{"formula": "Cd2 P4 Sr3(0 1 0) slab", "sg": "C2/m", "case": "8.6 Å film", "xc": "r2SCAN+D3(BJ)-ATM", "CBM depth below vacuum [eV]": 2.8}
{"formula": "Br6 Hg2 K1 Na1(11-20) slab", "sg": "R-3", "case": "3.6 Å film", "xc": "r2SCAN", "calculated E_g (direct) [eV]": 3.272}
{"formula": "Ir1 Ru1(1 1 0) slab", "sg": "I4_1/amd", "case": "9.4 Å film", "xc": "LDA", "E_vac − E_F [eV]": 4.8}
{"formula": "LiSnS2", "sg": "R-3m", "case": "(11-20) surface, 9.4 Å film", "xc": "PET-MAD-S 1.6 (machine-learned potential)", "surface energy per unit area [J/m²]": 0.1}
{"formula": "Ir1 Si1(0 1 0) slab", "sg": "P2_1/c", "case": "20.5 Å film", "xc": "r2SCAN", "nearest-neighbor distance averaged over all atoms [Å]": 2.393, "film thickness measured between the outermost atomic centers [Å]": 18.77, "shortest interatomic contact [Å]": 2.313}
{"formula": "Co2 Ni1 Ta1(0001) slab", "sg": "R-3m", "case": "18.5 Å film", "xc": "PBEsol", "DOS within ~0.2 eV of E_F [states/eV per atom]": 0.864, "spin polarization near the Fermi level [%]": -37.08, "largest local magnetic moment (spin contribution) [Bohr magnetons]": 0.844}
{"formula": "Al1 Co1 Mo3 Nb3", "sg": "R3", "xc": "HSE06", "DOS within ~0.4 eV of E_F [states/eV per atom]": 0.592, "spin polarization near the Fermi level [%]": 11.92, "largest local magnetic moment (spin contribution) [Bohr magnetons]": 2.258}
{"formula": "H1 In1 K1 Sb1", "sg": "R3m", "xc": "r2SCAN", "average volume per atom [A^3/atom]": 29}
{"formula": "Ir6 Mo1 V1", "sg": "P-6m2", "case": "neutral Mo on the Ir site (Mo_Ir) (site 2 of 2), 24-atom cell", "xc": "r2SCAN", "average outward movement of the atoms coordinating the defect site [Å]": -0.001, "maximum host-atom displacement Δr_max [Å]": 0.018}
{"formula": "C1 N3 Ti8", "sg": "P-4m2", "case": "neutral N monovacancy (V_N) (site 2 of 2), 24-atom cell", "xc": "r2SCAN", "average outward movement of the atoms coordinating the defect site [Å]": 0.031, "maximum host-atom displacement Δr_max [Å]": 0.082}
{"formula": "Bi1 Co1 Cu1 Sn1", "sg": "P3m1", "xc": "r2SCAN", "average volume per atom [A^3/atom]": 19}
{"formula": "B1 Ga2 P3(0 1 0) slab", "sg": "Cm", "case": "16.3 Å film", "xc": "PET-OMat-S (machine-learned potential)", "surface energy per unit area [J/m²]": 0.7}
{"formula": "Ga5 In1 Sc6", "sg": "Immm", "case": "neutral Sc on the Ga site (Sc_Ga) (site 1 of 3), 24-atom cell, from the pure elements", "xc": "HSE06", "remark": "doubtful: it includes the strain energy of another functional's geometry", "energy of formation [eV]": 0.8}
{"formula": "Si5GeSn4", "sg": "I-4m2", "case": "neutral Sn vacancy (site 2 of 2), 30-atom cell, from the pure elements", "xc": "LDA", "remark": "doubtful: it includes the strain energy of another functional's geometry", "energy of formation [eV]": 2.2}
{"formula": "As2 S3 Sb4 Se6", "sg": "P-1", "xc": "LDA", "remark": "doubtful: the gap is so narrow that the bands may be crossed or inverted", "calculated band gap [eV]": 0.1}
{"formula": "Al4 Pd1 Y5", "sg": "P4/mmm", "xc": "r2SCAN", "ΔE_f [eV/atom]": -0.6}
{"formula": "Ag1 Sc1 Se2(0 0 1) slab", "sg": "P2_12_12_1", "case": "13.1 Å film", "xc": "HSE12s", "VBM depth below vacuum [eV]": 6.5}
{"formula": "Ni3Ga2Al", "sg": "P-3m1", "case": "Zn substituting for Ga, 1 in 12", "xc": "r2SCAN-L", "remark": "doubtful: it includes the strain energy of another functional's geometry", "substitution energy [eV]": 0.1}
{"formula": "As1 S2 Sb2", "sg": "C2/m", "case": "Rh atom occupying a Sb lattice site (Rh_Sb) (3-fold site), 1 in 12", "xc": "vdW-DF2", "substitution energy [eV]": 0.6}
{"formula": "Bi1 Ca2 F1(1 1 0) slab", "sg": "P2_1/c", "case": "10.6 Å film", "xc": "LDA", "CBM depth below vacuum [eV]": 3.4}
{"formula": "La2Rh3Ge", "sg": "P63/mmc", "case": "(10-10) surface, 9.7 Å film", "xc": "HISS", "DOS within ~0.2 eV of E_F [states/eV per atom]": 0.457}
{"formula": "C1 Co1 La2 Mg1", "sg": "P4/mmm", "case": "Fe atom occupying a Co lattice site (Fe_Co), 1 in 6", "xc": "HSE06", "substitution energy [eV]": 0.8}
{"formula": "B1 Pt6 Sb1 Sr2", "sg": "R-3m", "case": "Al atom occupying a B lattice site (Al_B), 1 in 4", "xc": "BEEF-vdW", "DOS within ~0.4 eV of E_F [states/eV per atom]": 0.432}
{"formula": "HfInSe2", "sg": "R3m", "case": "(11-20) surface, 7.2 Å film", "xc": "MS0", "E_vac − E_F [eV]": 4.1}
{"formula": "Ge23 Se1", "sg": "P1", "case": "close pair", "xc": "r2SCAN", "shortest Se–Se distance [Å]": 3.048}
{"formula": "Ag1 C1 N1 O1", "sg": "P2_1/m", "xc": "HSE06+D3", "VRH shear modulus G [GPa]": 4.55, "Hill-averaged Young's modulus [GPa]": 12.20, "ν_H": 0.342}
{"formula": "CsCl-type RuSi", "sg": "Pm-3m", "case": "Pt atom occupying a Ru lattice site (Pt_Ru), 1 in 16", "xc": "r2SCAN", "lattice constant a [Å]": 2.924, "mean distance between the dopant and its 8 nearest neighbours [Å]": 2.592, "lattice volume change on a per-atom basis [%]": 1.039}
{"formula": "MgAl2O4 spinel", "case": "Pd atom occupying an Al lattice site (Pd_Al), 1 in 16", "xc": "AM05", "total spin moment per cell [Bohr magnetons]": 0.998, "largest local magnetic moment (spin contribution) [Bohr magnetons]": 0.536}
{"formula": "Ge1 Pb4 Te5", "sg": "I4", "xc": "PET-OMat-S (machine-learned potential)", "average volume per atom [A^3/atom]": 34}
{"formula": "As4 Ga1 In5 P2", "sg": "P3m1", "case": "neutral As monovacancy (V_As) (site 2 of 4), 48-atom cell, from the pure elements", "xc": "r2SCAN", "energy of formation [eV]": 2.7}
{"formula": "Ag1 Sr2", "sg": "C2/m", "xc": "r2SCAN", "Debye temperature Θ_D from the average sound velocity [K]": 153.8}
{"formula": "HfRuNiSi2", "sg": "I-4m2", "case": "(100) surface, 7.6 Å film", "xc": "r2SCAN", "DOS within ~0.2 eV of E_F [states/eV per atom]": 0.623}